## monoclinic Nb2Ti2CN [Pm, no. 6], at the lattice parameters of Hf2Ti2CN
WC results
calculated band gap: 0.00 eV

## orthorhombic SrSiN2 [Cmce, no. 64]
MACE-MPA-0 (machine-learned potential) results
remark: doubtful: the cell is unstable against strain in DFT
shear modulus (Hill average): 27.75 GPa
Young's modulus (Hill average): 76.79 GPa
Poisson's ratio (Hill average): 0.383
longitudinal speed of sound in a polycrystal: 5.892 km/s
transverse speed of sound in a polycrystal: 2.562 km/s
elastic Debye temperature: 356.5 K

## monoclinic Cs2RbKClF3 [Pm, no. 6]
r2SCAN results
mean distance from F to its 6 nearest neighbours: 2.976 Å
mean distance from Cl to its 6 nearest neighbours: 3.206 Å

## tetragonal CaY2SnO [P4/mmm, no. 123]
LDA results
volume: 20.3 Å³ per atom

## 1T-hafnium(IV) sulfide [P-3m1, no. 164], +3% axial strain in the [1-100] direction
HSE06+D3(BJ) results
calculated smallest direct gap: 2.604 eV

## β-WB [Cmcm], +0.5% uniaxial strain along [001]
PBEsol results
remark: without LO-TO splitting
top optical phonon: 664 cm⁻¹

## tetragonal SrLu2S2H4 [I4/mmm, no. 139], +0.5% axial strain in the [100] direction
r2SCAN0 results
calculated smallest direct gap: 3.646 eV

## tetragonal Nb2PtCu [I4/mmm, no. 139]
r2SCAN results
resistivity from phonons at 300 K (in the basal plane): 12.83 μΩ cm
resistivity from phonons at 300 K (along c): 16.46 μΩ cm
electron-phonon coupling constant λ: 0.496
electrons' mean free path at 300 K: 6.518 nm

## cubic WGe [P213, no. 198], -4.5% axial strain in the [111] direction
SevenNet-l3i5 (machine-learned potential) results
remark: without LO-TO splitting
top optical phonon: 251 cm⁻¹

## monoclinic Rb4K4SeS3 [Pm, no. 6]
MACE-MPA-0 (machine-learned potential) results
bulk modulus: 18 GPa

## tetragonal CsKH2I4 [I422, no. 97]
LDA results
lowest optical phonon at the zone centre (negative if imaginary): 16.59 cm⁻¹

## Co3InN [Pm-3m]
LDA (VWN) results
density of states within about 0.2 eV of the Fermi level: 0.781 states/eV per atom
spin polarisation near the Fermi level: -28.43 %
largest spin moment on one atom: 0.799 μB

## CrB-type scandium monosilicide [Cmcm, no. 63], -2% axial strain in the [010] direction
PBEsol results
volume: 17.4 Å³ per atom

## hexagonal Hf4AlAsN2 [P-6m2, no. 187]
PBEsol results
resistivity at 300 K: 33.5 μΩ cm

## zircon-type gadolinium(III) arsenate, [110]–[001] shear strain: +1.12%
PBE0 results
lowest optical phonon at the zone centre (negative if imaginary): 99.49 cm⁻¹

## rhombohedral InGaY2N4 [R3m, no. 160], +2.4% axial strain in the [11-20] direction
PBEsol results
calculated smallest direct gap: 0.729 eV